ZnFeO2 in P4_2/mmc, temperature: 300 | r2SCAN+U | Γ_4ph/Γ_total of heat-carrying phonons (r²SCAN+U, T = 300 K): 11 % | Λ_50 (r2SCAN+U phonon BTE, 300 K): 37.5 nm